Computed values

We ran HSE on the nitrogen vacancy in zinc blende BN (+2 charge state, S = 1/2, nearly tetrahedral (Td) symmetry) and found that its integrated spin density summed over all B sites is 0.81 electrons and its integrated spin density summed over all N sites is 0.19 electrons.

When B on C's site in 4H-SiC (P63mc) (4H polytype, charge 0, spin 1/2, on the quasi-cubic site of C, about C1 symmetry) is calculated with DD-PBE0 on HSE06 geometries, the integrated spin density summed over all B sites is 0.30 electrons, the integrated spin density summed over all C sites is 0.50 electrons and the integrated spin density summed over all Si sites is 0.20 electrons.

When a boron–hydrogen defect pair (B$_\text{Si}$–H$_\text{i}$) in α-quartz SiO$_{2}$ (charge state -1, total spin 1/2, approximate point group C1) is calculated with r2SCAN on HSE06 geometries (remark: this charge is never the stable one), the integrated spin density summed over all B sites is 0.00 electrons, the integrated spin density summed over all H sites is 0.80 electrons, the integrated spin density summed over all O sites is 0.20 electrons and the integrated spin density summed over all Si sites is 0.00 electrons.

When B on Si's site next to C on Si's site in beta-Si3N4 (P63/m) (charge 0, spin 1/2, about C1 symmetry) is calculated with DD-PBE0 on HSE06 geometries, the integrated spin density summed over all B sites is 0.00 electrons, the integrated spin density summed over all C sites is 0.00 electrons, the integrated spin density summed over all N sites is 0.98 electrons and the integrated spin density summed over all Si sites is 0.02 electrons.

We ran DD-PBE0 on HSE06 geometries on boron on the hafnium site in monoclinic HfO$_{2}$ (charge state +1, total spin 1, approximate point group C1) (remark: a lower, rearranged state exists) and found that its integrated spin density summed over all B sites is 0.00 electrons, its integrated spin density summed over all Hf sites is -0.05 electrons and its integrated spin density summed over all O sites is 2.05 electrons.

We ran r2SCAN on HSE06 geometries on B on Ga's site next to a vacancy of Ga in wurtzite GaN (P63mc) (charge -1, spin 1, about C1 symmetry) and found that its integrated spin density summed over all B sites is -0.01 electrons, its integrated spin density summed over all Ga sites is -0.03 electrons and its integrated spin density summed over all N sites is 2.04 electrons.

When boron in an interstitial position in zinc blende SiGe (ordered alloy, q = 0, S = 1/2, near-Cs symmetry) is calculated with DD-PBE0 on HSE06 geometries (remark: this charge is never the stable one), the integrated spin density summed over all B sites is 0.01 electrons, the integrated spin density summed over all Ge sites is 0.66 electrons and the integrated spin density summed over all Si sites is 0.33 electrons.